First-principles data

Crystal  Space group  Case  Method  Remark  Result
bare (0001)-oriented cobalt surface  -  Si atom (in C2H6Si; bonded to 2 C, and to 2 Co of the surface) of the adsorbed product of the step SiMe3* → SiMe2* + Me* (earlier: SiMe3(NMe2) dissociates at its bond to NMe2), adsorbed at an areal density of 1.19/nm²  PBEsol ΔSCF on r2SCAN+rVV10 geometries  its lab check passed, but had no case like this; the product may have lower forms  Si 2p3/2 core-electron binding energy (CEBE) from E_F on a scale anchored to one measured line 99.30 eV
single N-for-O substitution in a low-density model of amorphous InGaZnO₄ at 5.24 g/cm³  -  O site with d(O–Ga) = 1.91 Å, d(O–Zn) = 1.95 Å, d(O–In) = 2.17 Å in the defect-free cell  HSE06 (relaxed in HSE06)  a learned potential made the glass; not checked against measurements, and a related check on crystals missed; one site in one model  effective electron–electron correlation energy U 0.68 eV
CH₃NC(CH₃)NC/NiAl(110) with mixed Al/Ni termination  -  -  rev-vdW-DF2  this method missed its lab check  energy of formation from CH₄(g), NH₃(g) and H₂(g) 4.82 eV
perovskite modification of SrSnO₃  -  (110) film, biaxial ε_∥ = 0%, SG Pnma  r2SCAN+rVV10  not checked against measurements; functionals give different space groups  effective coordination number (ECN) of tin 6; maximum Sn displacement from the ideal position 0.00 Å; maximum O displacement from the ideal position 0.40 Å
perovskite modification of LaScO₃  -  (001) epitaxial film at a biaxial misfit strain of -1%, P21/m phase, pseudocubic axes chosen so that a ≤ b  PBEsol  the same calculation in PBEsol on the r2SCAN+rVV10 structure missed its lab check  ε_∞ along a 5.14; ε^∞_bb 4.98; high-frequency dielectric constant along c 5.14
isolated slab with 8 metal-atom layers built from bulk P42/nmc ZrO₂ in the (110) orientation  -  indexing cell: 3.6 × 3.6 × 5.2 Å, in-plane lattice: relaxed, reference area: as cut, surfaces: bare  HSE06 on r2SCAN+rVV10 geometries  not checked against measurements  surface energy γ (mean of both faces) 1.56 J/m^2; energy above the bulk monoclinic (P21/c) polymorph 418.1 meV per cation; parent bulk phase energy with the monoclinic (P21/c) bulk set to zero 95.3 meV per cation; magnitude of the vacuum-level offset between the two faces 0.01 eV
amorphous In-Zn oxide (In:Zn = 1:3)  -  In atom (bonded to 5 O; to 6 O without the defect; 2.40 Å from the defect) at an O vacancy (charge 0; the missing O was bonded to 2 In and 2 Zn; nearest metals Zn at 1.5 Å, In at 1.9 Å, In at 2.4 Å, Zn at 2.6 Å and Zn at 3.0 Å)  r2SCAN  not checked against measurements; a learned potential made the glass; it may ionize in a larger cell; includes a lasting rearrangement of the glass; with the core hole its sign may differ  initial-state In 1s core-level shift (CLS) from the mean In binding energy in the defect-free film 0.31 eV; initial-state In 1s core-level binding energy shift relative to the same atom in the defect-free structure 0.38 eV
P in place of one Si atom in the top plane of the Si-terminated MnP-type RhSi(011) surface  -  unit cell with b < a < c  rev-vdW-DF2  -  signed vertical distance of P above the clean slab's top atoms 0.13 Å; off-site displacement of P 0.13 Å; shortest P–Rh distance 2.37 Å; shortest P–Si distance 2.56 Å; AIM atomic charge q_P -0.06 e; greatest distance moved by a host atom 0.10 Å
Ru(0001) with a quarter monolayer of atomic oxygen adsorbed at hcp hollows in a (2×2) arrangement  -  surface Ru atom (bonded to H and 9 Ru; 1.2 Å below the adsorbate-free surface's top heavy atom; one of 3 alike) beside intact adsorbed Al(NMe2)3, adsorbed at an areal density of 0.99/nm²  r2SCAN ΔSCF on r2SCAN+rVV10 geometries  its lab check passed, but had no case like this  Ru 3d5/2 core-electron binding energy (CEBE) from E_F on a scale anchored to one measured line 279.59 eV; XPS chemical shift of Ru 3d5/2 from the substrate component -0.41 eV; Ru 3d5/2 XPS shift due to initial-state effects, measured from the substrate's own peak -0.39 eV; final-state contribution to the Ru 3d5/2 core-level shift relative to the substrate peak -0.02 eV
Cd-doped polar orthorhombic ZrO₂ (Pca2₁) with Cd on 3.12% of cation sites and charge-compensating vacancies on 1.56% of O sites  -  zero pressure, single Zr₃₁CdO₆₃ SQS realization, uniform (no nucleation or domain walls) switching via Pbcm with through-plane O displacement past the cations  r2SCAN+rVV10  not checked against measurements  ferroelectric switching energy barrier 129.7 meV per formula unit; total energy change on polarization reversal with the dopant configuration frozen 0.0 meV per formula unit; spontaneous polarization P_s (half the switched charge along c) 64.7 μC cm⁻²
reaction cod* → cyclo[CCH2CH2CHCHCH2CH2CH]* + H* on Rh(211)  -  cod: 1,5-cyclooctadiene  RPBE//rev-vdW-DF2  not checked against measurements  reaction energy with each species adsorbed separately 0.02 eV
cubic Al  Fm-3m  unsupported (111) film with a thickness of 3.91 nm, made, conduction along [10-1] at 300 K, 17 atomic planes thick  r2SCAN  not checked against measurements  width-normalized ballistic conductance 57.5 G₀/nm; Sharvin conductance per unit area 1.14 ×10¹⁵ S/m²; conductance per unit cross section relative to bulk in the ballistic limit 0.829; conductivity relative to bulk at the same constant relaxation time 0.691
non-polar orthorhombic (Pbcn) Hf0.5Zr0.5O2 with Si on 18.8% of the cation sites  -  stress-free, one quasi-random Hf13Zr13Si6O64 cell  PBEsol  not checked against measurements  smallest pseudocubic lattice constant 4.861 Å; middle pseudocubic lattice parameter 5.045 Å; maximum pseudocubic lattice parameter 5.373 Å
Cl-covered Ge(001)-2×1  -  reaction P(SiH3)3(g) + Cl* → P(SiH3)2* + SiH3Cl(g) (exchange with a surface group; the two bonds swap partners) at a surface Ge atom, 2.56 nm² cell  ωB97M-V//r2SCAN+rVV10  not checked against measurements  precursor-state adsorption energy before reaction (negative = bound) -0.51 eV; reaction energy after desorption of the gaseous product, relative to the separated reactants -0.58 eV; reaction energy from separated reactants to adsorbed products, before desorption -0.84 eV; E_des (product) 0.25 eV
gaseous SiCl(OH)2  -  name: chlorodihydroxosilicon  r2SCAN-D4//ωB97X-D3(BJ)  not checked against measurements  VIE 8.63 eV; adiabatic IP 7.28 eV; vertical electron affinity (VEA) 0.84 eV; electron affinity E(optimized neutral) − E(optimized anion) 1.77 eV; vertical detachment energy of the anion 2.98 eV
monoclinic B₄C  Cm  point defect Cl_C, substitutional site 2a, coordination number 4 with B ligands, mean bond length at the site 1.56 Å  r2SCAN with HSE06 band edges  the carriers may be the host's own; a further charge may be stable  lowest stable net charge -2 e
zinc-blende Si₀.₅Ge₀.₅  -  point defect V_Si, chemically ordered alloy, total spin moment of 1 μ_B in the +1 charge state and 0 μ_B in the 0 charge state  HISS  the spin is unsure; a lower electronic state was found; the carrier changes its orbital on the way; from an extrapolated curve; such barriers missed their lab check, and real ones can be far lower  classical thermal barrier for hole capture from the 1D configuration-coordinate model, starting charge state 0 0.00 eV
gaseous TiF4(NCMe)⁻  -  doublet, in loosely held pieces, anion of: (acetonitrile)tetrafluorotitanium  ωB97X-D3(BJ)  -  zero-point energy correction 1.470 eV
C  Fd-3m  under a constant hydrostatic pressure of 4 GPa, in tension along [100], other stresses relaxed, stress and strain counted from the hydrostatic state  r2SCAN  on a k-mesh that may miss the band edges  calculated bandgap under a tensile strain of 27.5% 1.14 eV; calculated bandgap under a tensile strain of 30% 0.96 eV
SiH₂* → SiH* + H* on W(110)  -  -  r2SCAN+rVV10//rev-vdW-DF2  the same calculation in rev-vdW-DF2 missed its lab check  activation energy (E_a) relative to the adsorbed reactant state 0.03 eV
Mo(C6H6)(CO) adsorbed on Mo(110)  -  -  rev-vdW-DF2  close to its periodic image, so may depend on the cell's size  net Bader charge of the adsorbate -1.97 e; work-function difference between the surface with and without the adsorbate, one adsorbate per 1.12 nm² -0.73 eV; highest harmonic vibrational frequency of the adsorbate 3084 1/cm
dried amorphous SiO₂ surface with strained, exposed Si and a free OH density of 1.4 nm⁻²  -  O atom (bonded to C and Hf, and to Si of the surface) of intact adsorbed Hf(MeCp)2Me(OMe), adsorbed at an areal density of 0.69/nm²  r2SCAN ΔSCF on r2SCAN+rVV10 geometries  its lab check passed, but had no case like this; one small patch, and a learned potential made the glass; the surface is metastable, as it has a lower form  O 1s BE (vs. E_vac of the adsorbate-free surface, one-point calibration to experiment) 538.37 eV; XPS chemical shift of O 1s from the substrate component 0.20 eV; O 1s XPS shift due to initial-state effects, measured from the substrate's own peak 0.65 eV; final-state contribution to the O 1s core-level shift relative to the substrate peak -0.45 eV
bare TiN(100)  -  reaction MoOCl4 → MoOCl3* + Cl* at a full inhibitor layer of butanethiol (bound by BuSH → C4H9S* + ½ H2; 5.6 per nm²), less one molecule per cell,, 1.78 nm² cell, gas at 10 Pa  transition-state theory on optB88-vdW//r2SCAN+rVV10  not checked against measurements; from a constrained structure, not a true saddle; the adsorbed precursor is ionized, so this holds only at about one per cell; the inhibitors move aside, over an unknown barrier; the reference layer relaxed to a lower form; the top may be a constrained point on the way into the layer; with estimated vibrations  activation energy for reaction out of the adsorbed state from the Arrhenius equation at 400 °C 0.31 eV; decadic logarithm of the rate coefficient in s⁻¹ for reaction out of the adsorbed state at 400 °C 9.9; log10 of forward reaction events per site per second at 400 °C, disregarding the reverse reaction 4.1
the gas-phase reaction ZnCl2(SMe2) → ZnCl2 + Me2S  -  -  a collision-limit estimate on PBE0-D3(BJ)  not checked against measurements  upper bound on log10(k∞/s⁻¹) at 200 °C 8.1; upper bound on log10(k∞/s⁻¹) at 300 °C 9.6; upper bound on log10(k∞/s⁻¹) at 400 °C 10.6